compound & system & theory & remark & number of broken back bonds in the cell \\
\hline
fluorinated bixbyite In2O3(111), with 3.4 bridging F per nm², after adsorbing 2.3 HF per nm² & 1.78 nm² cell & r2SCAN+rVV10 & a rebuilt layer, which a real surface needn't reach & 4 \\
hydroxyl-covered β-Ga₂O₃(010) (5.8 bridging and 5.8 terminal OH/nm²) after OH-to-Br ligand exchange at 5.8 sites/nm² & 1.37 nm² surface cell & r2SCAN+rVV10 & - & 0.0 \\
H/Ni(100) with 16.7 H atoms nm⁻² adsorbed on the originally clean surface & 0.96 nm² surface cell & r2SCAN+rVV10 & - & 0.0 \\
HCl-dosed hydroxylated m-HfO₂(001), 7.6 bridging OH/nm² before dosing and 0.9 HCl/nm² adsorbed & 1.05 nm² surface cell & r2SCAN+rVV10 & - & 0.0 \\
(0001)-oriented α-Al₂O₃ with 2.9 HF/nm² adsorbed on a previously adsorbate-free surface & 1.37 nm² surface cell & r2SCAN+rVV10 & - & 0.0 \\
S/Al(111) with 7.3 S atoms nm⁻² adsorbed on the originally clean surface & 0.83 nm² surface cell & r2SCAN+rVV10 & a rebuilt layer, which a real surface needn't reach & 12 \\
H-adsorbed AlN(10-10) (θ = 8.6 H/nm², initially adsorbate-free surface) & 0.93 nm² surface cell & r2SCAN+rVV10 & - & 0.0 \\
initially unpassivated, dimerized germanium (100) in the buckled p(2×2) structure, after adsorbing 6.3 hydrogen atoms per nm² & 1.28 nm² surface cell & r2SCAN+rVV10 & - & 0.0 \\
HCl-modified wurtzite ZnO(10-10) (3.0 molecules/nm² adsorbed on the clean surface) & 1.34 nm² surface cell & r2SCAN+rVV10 & - & 0.0 \\
initially bare cubic TaN(100), after replacing 7.8 N per nm² by 3 F each & 0.77 nm² surface cell & r2SCAN+rVV10 & a rebuilt layer, which a real surface needn't reach; r2SCAN+rVV10's magnetism here may be an artefact; the slab may be too thin; the starting surface has a lower form & 10 \\
hydroxylated monoclinic ZrO₂(-111) surface bearing 4.5 bridging OH/nm², after 0.8 OH/nm² were substituted by F & 1.33 nm² surface cell & r2SCAN+rVV10 & - & 0.0 \\
clean (100) surface of MgO following HCl adsorption to a coverage of 11.4 molecules/nm² & 1.41 nm² surface cell & r2SCAN+rVV10 & a rebuilt layer, which a real surface needn't reach & 28 \\
restructured a-SiO₂ terminated by free OH after adsorption of 4.1 HCl molecules per nm² & 1.45 nm² surface cell & r2SCAN+rVV10 & a rebuilt layer, which a real surface needn't reach; one patch of a glass that a learned potential made & 11 \\
TiN(111), with a full layer of O in the places of the next N, after adsorbing 12.9 Cl per nm² & 0.93 nm² surface cell & r2SCAN+rVV10 & a rebuilt layer, which a real surface needn't reach & 21 \\
Br/Cu(100) with 7.9 Br atoms nm⁻² adsorbed on the originally clean surface & 1.01 nm² surface cell & r2SCAN+rVV10 & - & 0.0 \\
originally adsorbate-free diamond(100) with rows of non-buckled dimers in 2×1 order, with 15.8 O nm⁻² added by adsorption & 1.01 nm² surface cell & r2SCAN+rVV10 & a rebuilt layer, which a real surface needn't reach; r2SCAN+rVV10's magnetism here may be an artefact & 16 \\